{"compound": "VNICl₃", "space_group": "P1̄", "method": "r²SCAN+U+rVV10 shifted to the HSE06 gap", "theoretical onset above band gap [eV]": 0.06, "onset of direct absorption at 10 per μm [eV]": 2.65, "direct absorption at 589 nm [per μm]": 0.00, "efficiency of an ideal solar cell 0.5 μm thick by direct absorption [%]": 11.9}
{"compound": "kesterite copper zinc tin sulfide", "method": "r²SCAN shifted to the HSE06 gap", "theoretical onset above band gap [eV]": 0.05, "onset of direct absorption at 10 per μm [eV]": 2.21, "direct absorption at 589 nm [per μm]": 8.5, "efficiency of an ideal solar cell 0.5 μm thick by direct absorption [%]": 31.9}
{"compound": "SrMgBiF", "space_group": "P4/nmm", "method": "r²SCAN+rVV10 shifted to the HSE06 gap", "theoretical onset above band gap [eV]": 0.65, "onset of direct absorption at 10 per μm [eV]": 2.68, "direct absorption at 589 nm [per μm]": 1.6, "efficiency of an ideal solar cell 0.5 μm thick by direct absorption [%]": 13.5}
{"compound": "BaLa4Co5O15", "space_group": "P-1", "method": "r²SCAN+U shifted to the HSE06 gap", "theoretical onset above band gap [eV]": 0.03, "onset of direct absorption at 10 per μm [eV]": 2.11, "direct absorption at 589 nm [per μm]": 9.8, "efficiency of an ideal solar cell 0.5 μm thick by direct absorption [%]": 30.5}